Calculated properties

With r²SCAN+rVV10//rev-vdW-DF2, we obtain for the reaction Mo(CH3)Cl2* → MoCl2* + CH3* on Mo(110) (remark: this method puts whole depositions too far uphill) a Δ_rE for separately adsorbed species of -0.71 eV. Calculations on the reaction [C4H7O]* + Ru(chd)(CO)3 → [C4H7O]Ru(chd)(CO)2* + CO (Ru(chd)(CO)3 = tricarbonyl(1,3-cyclohexadiene)ruthenium) at a full inhibitor layer of butanal (bound by butanal → C4H7O* + ½ H2; 3.8 per nm²), less one molecule per cell, on bare Ru(0001) slab (lateral cell area: 1.57 nm²) with rev-vdW-DF2//r²SCAN+rVV10 (remark: not checked against measurements; a spectator ligand has slipped on or left its metal) yield an E(adsorbed products) − E(separated reactants) of -0.81 eV and a ΔE_r for non-interacting reactants going to non-interacting products of -0.64 eV.